| crystal | theory | Ni-C distance (new bond in the first product) [Å] | Ni-C Mayer bond order (new bond in the first product) | Hirshfeld charge on the Ni in the first product [e] | Ga-C distance (new bond in the second product) [Å] | Ga-C Mayer bond order (new bond in the second product) | Hirshfeld charge on the Ga in the second product [e] |
|---|---|---|---|---|---|---|---|
| exchange reaction Ni(CH2CHCH2)2(g) + Ga(CH3)3(g) → Ni(CH2CHCH2)(CH3)(g) + Ga(CH2CHCH2)(CH3)2(g) | ωB97X-D3(BJ) | 1.89 | 0.93 | 0.18 | 1.99 | 1.19 | 0.48 |